tetragonal Tl₃GaS₄ (I422) was studied in MACE-MPA-0 (machine-learned potential) (remark: doubtful: the cell and its end members may not have kept one structure), where its TlS–GaS mixing energy (I4/mcm endmembers as reference) equals 154.2 meV per atom.